Computed values

Formula  Space group  System  Method  Result
TaFeF6  Fm-3m, #225  -  WC  magnetic moment 0.38 μB per atom
In2CuAgSe4  I-4, #82  under 4 GPa  PBEsol  softest optical mode frequency at q = 0 (negative if unstable) 25.88 cm⁻¹
PtPd  R-3m, #166  -  vdW-DF3-opt2  theoretical E_gap 0.00 eV
SnSr6O8  Fm-3m, #225  -  PBEsol  volume per atom 17.0 A^3/atom
Bi3SbS4Br4  P1, #1  -  HSE06+D3(BJ)  volume per atom 26.2 A^3/atom
SnAgPd2  Fm-3m, #225  -  r2SCAN  formation energy -0.38 eV/atom
TaVCO  P-6m2, #187  -  BLYP  formation energy -0.96 eV/atom
AgZn2GaTe4  I-42m  -  HSE06  volume per atom 29.9 A^3/atom